Simulation summary

r2SCAN+rVV10 run on triclinic C₁₀H₂₂Cl₂CuN₂O₈S₂ (space group P1̄) finished: number of 3p electrons per chlorine atom in filled states = 1.4, occupied Cl 3p band centre relative to the VBM = -9.11 eV